Computed values

compound & space group & case & method & remark & result \\
\hline
hexagonal HfCoGe & P-62m, no. 189 & - & r²SCAN & - & heat of formation -0.63 eV per atom \\
Cd4FeOSe4 & I-4 & (100) surface, 13.6 Å film & PBEsol & - & magnetic moment per atom 0.40 Bohr magnetons per atom \\
HfPt9Zn2 & P4/mmm & Ni substituting for Pt (site 3 of 4), 1 in 18 & vdW-DF2 & - & mean density of states in a window of roughly ±0.4 eV centred on E_F 0.873 states/eV per atom \\
tetragonal CaZn2GaAl (100) & I-4m2, no. 119 & 8.1-Å-thick slab & LDA & doubtful & mean density of states in a window of roughly ±0.2 eV centred on E_F 0.409 states/eV per atom \\
BaCuSi & P-6m2 & (11-20) surface, 8.2 Å film & LDA & - & mean density of states in a window of roughly ±0.2 eV centred on E_F 0.778 states/eV per atom \\
monoclinic ZnMoF6 & C2/m, no. 12 & nanosheet, 2 layers thick & rVV10 & - & electron affinity (EA) 6.19 eV \\
GaAl2P3 & C2221 & - & HISS & - & theoretical direct gap E_g,dir 2.611 eV \\
trigonal TaMoSe2Te2 & P3m1, no. 156 & neutral vacant molybdenum site (Va(Mo)) (next to 3 Se and 3 Te), 36 atoms/cell & SCAN+rVV10 & - & mean density of states in a window of roughly ±0.4 eV centred on E_F 0.484 states/eV per atom; spin polarisation of the electronic states near the Fermi level 12.93 % \\
orthorhombic Hf2Zn3Ga & Pmm2, no. 25 & neutral vacant zinc site (Va(Zn)) (next to 1 Ga and 2 Zn), 36 atoms/cell & r²SCAN & - & average outward breathing displacement of the defect's nearest neighbours -0.105 Å; largest displacement magnitude among host-lattice atoms 0.209 Å \\
orthorhombic CsK2Br3 & Immm, no. 71 & - & PBEsol+D3(BJ) & - & theoretical band gap 4.13 eV \\
ScAsTe & - & (010) film, about 8 Å thick (on the ordered crystal's own axes), with Sb for the outermost As & LDA & - & workfunction 4.62 eV \\
tetragonal TiGaAl & I41/amd, no. 141 & titanium-site niobium (Nb(Ti)), 1 of 8 replaced & r²SCAN & - & energy of substitution 0.31 eV \\
tetragonal MgTaPt2 (110) & P4/mmm, no. 123 & 12.1-Å-thick slab & MS1 & doubtful: it includes the strain energy of another functional's geometry & surface energy σ 2.14 J/m2 \\
B2 PdAl & - & aluminum-site platinum (Pt(Al)), 1 of 16 replaced & PBEsol & - & mean density of states in a window of roughly ±0.4 eV centred on E_F 0.298 states/eV per atom \\
tetragonal WFeCo2 & P4/mmm, no. 123 & tungsten-site titanium (Ti(W)), 1 of 8 replaced & HSE06 & - & mean density of states in a window of roughly ±0.4 eV centred on E_F 0.230 states/eV per atom \\
CuBiO2 & C2/m & (010) surface, 5.4 Å film & r²SCAN & - & theoretical band gap 1.15 eV \\
KScTl2I6 & R3 & Br substituting for I (site 1 of 2), 1 in 18 & HSE06 & - & energy of substitution -0.55 eV \\
orthorhombic Mg2CdZn2O5 & Imm2, no. 44 & zinc-site manganese (Mn(Zn)) (site 1 of 2), 1 of 10 replaced & PBEsol & doubtful & theoretical widest band gap in the vicinity of the Fermi level 0.558 eV \\
monoclinic In5NP4 & Cm, no. 8 & neutral vacant phosphorus site (Va(P)) (site 3 of 4), 30 atoms/cell & M08-SO & - & theoretical widest band gap in the vicinity of the Fermi level 0.256 eV; theoretical HOMO-LUMO gap 0.000 eV \\
tetragonal HfGaAl & P4/nmm, no. 129 & - & OFR2 & - & mean density of states in a window of roughly ±0.2 eV centred on E_F 0.386 states/eV per atom \\
monoclinic Rb3LaCl6 (010) & C2/m, no. 12 & 8.0-Å-thick slab & AM05 & doubtful: it includes the strain energy of another functional's geometry & surface energy σ 0.13 J/m2 \\
Co2PdNi6 & C2/m & - & LDA & doubtful: it includes the strain energy of another functional's geometry & heat of formation 0.04 eV per atom \\
Sc7AlN8 & R-3m & O substituting for N (site 2 of 4), 4.17% O & HSE06 & - & theoretical widest band gap in the vicinity of the Fermi level 1.117 eV; theoretical HOMO-LUMO gap 0.000 eV \\
T2-Ta5B2Si & I4/mcm, no. 140 & neutral boron antisite on the silicon site (B(Si)), 32 atoms/cell & HISS & - & mean density of states in a window of roughly ±0.4 eV centred on E_F 0.275 states/eV per atom \\